{"compound": "TiCrS4", "space_group": "P2/m, #10", "method": "r²SCAN", "near-Fermi-level density of states (DOS, window half-width ≈ 0.2 eV) [states/eV per atom]": 0.348, "DOS spin polarization near EF [%]": 59.35, "maximum atom-resolved spin moment [μB]": 2.605}
{"compound": "Hf4AuZn", "space_group": "C2/m, #12", "system": "(100) surface, 22.7 Å thin film", "method": "BLYP", "near-Fermi-level density of states (DOS, window half-width ≈ 0.2 eV) [states/eV per atom]": 1.017}
{"compound": "NiAl", "system": "(110) slab, thickness of about 14 Å, with substitution of the outermost Al by Ge", "method": "LDA", "near-Fermi-level density of states (DOS, window half-width ≈ 0.2 eV) [states/eV per atom]": 0.432}
{"compound": "VMoN2", "space_group": "P-3m1, #164", "system": "(10-10) surface, 9.7 Å thin film", "method": "LDA", "near-Fermi-level density of states (DOS, window half-width ≈ 0.2 eV) [states/eV per atom]": 0.516}
{"compound": "Li2GaPTe", "space_group": "P4/mmm, #123", "system": "(110) surface, 5.0 Å thin film", "method": "r2SCAN+D3(BJ)", "remark": "doubtful", "near-Fermi-level density of states (DOS, window half-width ≈ 0.2 eV) [states/eV per atom]": 0.479}
{"compound": "Janus PtSSe", "system": "two-dimensional (2D) nanosheet, 3L", "method": "rev-vdW-DF2", "remark": "doubtful", "near-Fermi-level density of states (DOS, window half-width ≈ 0.2 eV) [states/eV per atom]": 0.160}
{"compound": "Cu3Al4", "space_group": "C2/m", "system": "(100) surface, 4.4 Å film", "method": "r²SCAN", "near-Fermi-level density of states (DOS, window half-width ≈ 0.2 eV) [states/eV per atom]": 0.333}
{"compound": "K2NiF4-type Ba2RuO4", "system": "(001) surface, 6.7 Å thin film", "method": "GGA-PBE", "near-Fermi-level density of states (DOS, window half-width ≈ 0.2 eV) [states/eV per atom]": 0.685}